DFT results

GGA-PBEsol gives SrNiO2 (Cmcm) a net spin moment of 0.10 μB per atom.
GGA-PBEsol gives a Bi atom occupying a Sn lattice site in cubic tin monophosphide (1 of 16 replaced) a unit-cell parameter a of 5.532 Å, a mean dopant-site bond length (CN = 6) of 2.823 Å and a change in average atomic volume of 0.903 %.